Q: What does LAK with a full core hole on r²SCAN geometries give for an O atom (neighbours Zn at 1.90 Å (which has 4 O), Zn at 1.91 Å (4 O), Zn at 1.93 Å (4 O)) in amorphous Ga-Zn oxide (Ga:Zn = 1:1) (defect-free, quenched sample 6, 1 eV broadening, energy scale calibrated to ZnO's measured peak) (remark: not checked against measurements; a learned potential made the glass)?
A: The O K-edge absorption cross section at the 1st of 5 peaks is 1.01 Mb, the O K-edge absorption cross section at the 2nd of 5 peaks is 0.73 Mb, the O K-edge absorption cross section at the 3rd of 5 peaks is 0.60 Mb, the O K-edge absorption cross section at the 4th of 5 peaks is 0.56 Mb and the O K-edge absorption cross section at the 5th of 5 peaks is 0.37 Mb.

Task: estimate the r²SCAN with a full core hole result for an O atom (neighbours Ga at 1.85 Å (which has 4 O), Zn at 1.94 Å (4 O), Zn at 1.99 Å (4 O); 2.36 Å from the defect) at an O vacancy (charge +2; the missing O was bonded to 1 Ga and 2 Zn; nearest metals Zn at 2.0 Å, Zn at 2.7 Å, Ga at 2.7 Å, Zn at 2.8 Å and Zn at 3.0 Å) in amorphous Ga-Zn oxide (Ga:Zn = 1:5) (1 eV broadening, energy scale calibrated to ZnO's measured peak) (remark: not checked against measurements; a learned potential made the glass; includes a lasting rearrangement of the glass).
Answer: O K-edge absorption cross section at the 1st of 3 peaks 0.79 Mb, O K-edge absorption cross section at the 2nd of 3 peaks 0.80 Mb and O K-edge absorption cross section at the 3rd of 3 peaks 0.54 Mb

Q: What does r²SCAN with a full core hole give for an O atom (neighbours Zn at 1.92 Å (which has 4 O), In at 2.08 Å (5 O), Zn at 2.14 Å (4 O), In at 2.20 Å (6 O)) in amorphous In-Zn-O with In:Zn = 1:2 (melt-quench model no. 2, without defects, 1 eV smearing, energy calibration from the experimental ZnO peak position) (remark: not checked against measurements; a learned potential made the glass)?
A: The O K-edge absorption cross section at the 1st of 4 peaks is 1.04 Mb, the O K-edge absorption cross section at the 2nd of 4 peaks is 0.80 Mb, the O K-edge absorption cross section at the 3rd of 4 peaks is 0.73 Mb and the O K-edge absorption cross section at the 4th of 4 peaks is 0.58 Mb.

Task: estimate the r²SCAN with a full core hole result for an O atom (neighbours Ga at 1.79 Å (which has 4 O), Ga at 1.93 Å (5 O), In at 2.17 Å (6 O)) in amorphous In-Ga-O with In:Ga = 1:5 (defect-free quenched model 3 in its rearranged, lower-energy state, convolved with a 1 eV broadening function, energy axis calibrated on the observed ZnO peak) (remark: not checked against measurements; a learned potential made the glass).
Answer: O K-edge absorption cross section at the 1st of 3 peaks 1.31 Mb, O K-edge absorption cross section at the 2nd of 3 peaks 0.78 Mb and O K-edge absorption cross section at the 3rd of 3 peaks 0.70 Mb

Task: estimate the LAK with a full core hole on r²SCAN geometries result for an O atom (of a hydroxyl; neighbours Zn at 2.10 Å (which has 4 O), In at 2.24 Å (6 O), In at 2.30 Å (6 O); H at 0.984 Å; 0.98 Å from the defect) at interstitial H (charge +1; as a hydroxyl; nearest metals Zn at 2.4 Å, Zn at 2.4 Å, In at 2.5 Å, In at 2.6 Å and In at 2.7 Å) in amorphous In-Ga-Zn-O (In:Ga:Zn = 2:1:3) (1 eV smearing, energy calibration from the experimental ZnO peak position) (remark: not checked against measurements; a learned potential made the glass).
Answer: O K-edge absorption cross section at the 1st of 2 peaks 1.19 Mb and O K-edge absorption cross section at the 2nd of 2 peaks 1.09 Mb

Task: estimate the r²SCAN with half a core hole result for an O atom (neighbours Ga at 1.85 Å (which has 4 O), Ga at 1.98 Å (5 O), In at 2.20 Å (6 O), Zn at 2.24 Å (5 O)) in amorphous In-Ga-Zn-O (In:Ga:Zn = 1:4:1) (melt-quench model no. 3, without defects, 1 eV smearing, energy calibration from the experimental ZnO peak position) (remark: not checked against measurements; a learned potential made the glass).
Answer: O K-edge absorption cross section at the 1st of 3 peaks 1.33 Mb, O K-edge absorption cross section at the 2nd of 3 peaks 1.10 Mb and O K-edge absorption cross section at the 3rd of 3 peaks 0.41 Mb

Q: What does r²SCAN with half a core hole give for an O atom (of a hydroxyl; neighbours Zn at 2.14 Å (which has 5 O), In at 2.17 Å (6 O), In at 2.22 Å (6 O); H at 0.980 Å; 0.98 Å from the defect) at interstitial H (charge +1; as a hydroxyl; nearest metals In at 2.6 Å, In at 2.6 Å, Zn at 2.7 Å, Zn at 2.8 Å and Zn at 3.0 Å) in amorphous In-Zn oxide (In:Zn = 2:1) (1 eV broadening, energy scale calibrated to ZnO's measured peak) (remark: not checked against measurements; a learned potential made the glass; includes a lasting rearrangement of the glass)?
A: The O K-edge absorption cross section at the 1st of 2 peaks is 1.18 Mb and the O K-edge absorption cross section at the 2nd of 2 peaks is 1.10 Mb.

Task: estimate the r²SCAN with half a core hole result for an O atom (neighbours Ga at 1.82 Å (which has 4 O), In at 2.13 Å (5 O), In at 2.15 Å (6 O)) in amorphous In-Ga oxide (In:Ga = 1:2) (defect-free, quenched sample 2, 1 eV broadening, energy scale calibrated to ZnO's measured peak) (remark: not checked against measurements; a learned potential made the glass).
Answer: O K-edge absorption cross section at the 1st of 2 peaks 1.22 Mb and O K-edge absorption cross section at the 2nd of 2 peaks 1.09 Mb

Task: estimate the LAK with a full core hole on r²SCAN geometries result for an O atom (neighbours Ga at 1.81 Å (which has 5 O), Zn at 1.92 Å (4 O), Zn at 1.93 Å (4 O); 3.36 Å from the defect) at an O vacancy (charge 0; the missing O was bonded to 2 In and 1 Ga; nearest metals Ga at 1.2 Å, In at 1.8 Å, In at 2.6 Å, Ga at 3.3 Å and Zn at 3.6 Å) in amorphous InGaZnO4 of low density (5.53 g/cm³) (1 eV broadening, energy scale calibrated to ZnO's measured peak) (remark: not checked against measurements; a learned potential made the glass).
Answer: O K-edge absorption cross section at the 1st of 2 peaks 1.03 Mb and O K-edge absorption cross section at the 2nd of 2 peaks 1.01 Mb

Q: What does LAK with a full core hole on r²SCAN geometries give for an O atom (neighbours Zn at 1.91 Å (which has 4 O), Zn at 1.96 Å (3 O), Zn at 2.00 Å (4 O), Zn at 2.14 Å (4 O); 2.91 Å from the defect) at an O vacancy (charge +2; the missing O was bonded to 3 Zn; nearest metals Zn at 1.8 Å, Zn at 1.9 Å, Ga at 3.0 Å, Ga at 3.1 Å and Ga at 3.2 Å) in amorphous Ga-Zn-O with Ga:Zn = 1:2 (1 eV smearing, energy calibration from the experimental ZnO peak position) (remark: not checked against measurements; a learned potential made the glass; includes a lasting rearrangement of the glass)?
A: The O K-edge absorption cross section at the 1st of 4 peaks is 1.27 Mb, the O K-edge absorption cross section at the 2nd of 4 peaks is 0.60 Mb, the O K-edge absorption cross section at the 3rd of 4 peaks is 0.54 Mb and the O K-edge absorption cross section at the 4th of 4 peaks is 0.50 Mb.

Task: estimate the LAK with a full core hole on r²SCAN geometries result for an O atom (neighbours Ga at 1.90 Å (which has 3 O), In at 2.10 Å (6 O), In at 2.17 Å (6 O); 2.13 Å from the defect) at an O vacancy (charge 0; the missing O was bonded to 1 In and 2 Ga; nearest metals Ga at 1.5 Å, Ga at 1.7 Å, In at 2.3 Å, In at 3.5 Å and In at 3.6 Å) in amorphous In-Ga-O with In:Ga = 1:1 (1 eV smearing, energy calibration from the experimental ZnO peak position) (remark: not checked against measurements; a learned potential made the glass).
Answer: O K-edge absorption cross section at the 1st of 4 peaks 0.74 Mb, O K-edge absorption cross section at the 2nd of 4 peaks 0.71 Mb, O K-edge absorption cross section at the 3rd of 4 peaks 0.77 Mb and O K-edge absorption cross section at the 4th of 4 peaks 0.33 Mb

Task: estimate the LAK with a full core hole on r²SCAN geometries result for an O atom (of a hydroxyl; neighbours Ga at 1.89 Å (which has 4 O), Ga at 1.92 Å (4 O); H at 0.972 Å; 0.97 Å from the defect) at interstitial H (charge +1; as a hydroxyl; nearest metals Ga at 2.4 Å, Ga at 2.5 Å, Ga at 2.9 Å, Ga at 3.1 Å and Zn at 3.3 Å) in amorphous Ga-Zn-O with Ga:Zn = 5:1 (1 eV smearing, energy calibration from the experimental ZnO peak position) (remark: not checked against measurements; a learned potential made the glass).
Answer: O K-edge absorption cross section at the 1st of 3 peaks 1.39 Mb, O K-edge absorption cross section at the 2nd of 3 peaks 1.64 Mb and O K-edge absorption cross section at the 3rd of 3 peaks 0.51 Mb

Task: estimate the LAK with a full core hole on r²SCAN geometries result for an O atom (neighbours In at 2.15 Å (which has 5 O), In at 2.21 Å (5 O), In at 2.22 Å (5 O), In at 2.38 Å (6 O); 2.33 Å from the defect) at an O vacancy (charge 0; the missing O was bonded to 2 In and 1 Ga; nearest metals Ga at 1.6 Å, In at 2.0 Å, In at 2.6 Å, In at 3.1 Å and In at 3.4 Å) in amorphous In-Ga-O with In:Ga = 2:1 (1 eV smearing, energy calibration from the experimental ZnO peak position) (remark: not checked against measurements; a learned potential made the glass).
Answer: O K-edge absorption cross section at the 1st of 3 peaks 1.40 Mb, O K-edge absorption cross section at the 2nd of 3 peaks 0.54 Mb and O K-edge absorption cross section at the 3rd of 3 peaks 0.38 Mb

Q: What does r²SCAN with a full core hole give for an O atom (neighbours Ga at 1.84 Å (which has 4 O), Ga at 2.03 Å (5 O), Ga at 2.16 Å (5 O), In at 2.25 Å (6 O)) in amorphous In-Ga-Zn-O (In:Ga:Zn = 2:3:1) (melt-quench model no. 1, without defects, 1 eV smearing, energy calibration from the experimental ZnO peak position) (remark: not checked against measurements; a learned potential made the glass)?
A: The O K-edge absorption cross section at the 1st of 3 peaks is 1.50 Mb, the O K-edge absorption cross section at the 2nd of 3 peaks is 0.87 Mb and the O K-edge absorption cross section at the 3rd of 3 peaks is 0.67 Mb.

Q: What does LAK with a full core hole on r²SCAN geometries give for an O atom (neighbours Ga at 1.86 Å (which has 4 O), In at 2.25 Å (4 O), Zn at 2.25 Å (4 O), In at 2.29 Å (6 O); 2.45 Å from the defect) at an O vacancy (charge 0; the missing O was bonded to 1 In, 1 Ga and 1 Zn; nearest metals Ga at 1.5 Å, In at 1.7 Å, Zn at 2.0 Å, Ga at 3.1 Å and Zn at 3.5 Å) in amorphous In-Ga-Zn-O (In:Ga:Zn = 2:1:1) (1 eV smearing, energy calibration from the experimental ZnO peak position) (remark: not checked against measurements; a learned potential made the glass)?
A: The O K-edge absorption cross section at the 1st of 2 peaks is 1.20 Mb and the O K-edge absorption cross section at the 2nd of 2 peaks is 0.39 Mb.

Q: What does r²SCAN with a full core hole give for an O atom (neighbours Zn at 1.91 Å (which has 4 O), Zn at 1.94 Å (4 O), Zn at 1.95 Å (4 O), Zn at 2.11 Å (4 O)) in amorphous In-Zn oxide (In:Zn = 1:5) (defect-free, quenched sample 4, 1 eV broadening, energy scale calibrated to ZnO's measured peak) (remark: not checked against measurements; a learned potential made the glass)?
A: The O K-edge absorption cross section at the 1st of 2 peaks is 0.97 Mb and the O K-edge absorption cross section at the 2nd of 2 peaks is 1.14 Mb.